Calculated properties

Cs3Pm2TbSe6 (space group C2/m, #12) by r2SCAN+rVV10 → average electron effective mass 0.48 m_0
K2MnI2Br4 (space group C2/m) by r2SCAN+U+rVV10 → magnitude of the Mn spin magnetic moment with spin-orbit coupling 3.81 Bohr magnetons, magnitude of the I spin magnetic moment with spin-orbit coupling 0.16 Bohr magnetons, net spin magnetisation including spin-orbit coupling 3.09 μB per formula unit
Sc3TiFe8 (space group R3m) by DFT-r2SCAN → magnetization M 1.13 μB/atom
Nb3VMo (space group C2/m, #12) by DFT-r2SCAN → Nb–Mo nearest-neighbor distance 2.70 angstrom, distance between nearest vanadium atoms 2.71 angstrom
BiSn4Te3 (space group I4/mmm, #139) by r2SCAN+rVV10 → number of electrons in occupied 5p states per Sn atom 2.1, number of electrons in occupied 5s states per Te atom 1.8, centre of gravity of the occupied Te 5s states with respect to the Fermi energy -11.51 eV, number of electrons in occupied 5p states per Te atom 4.3, centre of gravity of the occupied Te 5p states with respect to the Fermi energy -3.06 eV
Sr2PtSn (space group P21/m, #11) by DFT-r2SCAN → electric field gradient (EFG) Vzz at tin nuclei 6.75 ×10²¹ V/m², Sn quadrupolar asymmetry parameter ηQ 0.14
RbCuCrTe2S (space group P21/m, #11) by r2SCAN+rVV10 → Cu 3d PDOS at EF (states/eV/Cu atom) 0.27, Cr 3d PDOS at EF (states/eV/Cr atom) 0.27, Te 5s PDOS at EF (states/eV/Te atom) 0.007, Te 5p PDOS at EF (states/eV/Te atom) 0.56, S 3p PDOS at EF (states/eV/S atom) 0.28
Pb2NpTeO8 (space group P21/c, #14) by DFT-r2SCAN → magnetisation μ0M 0.066 T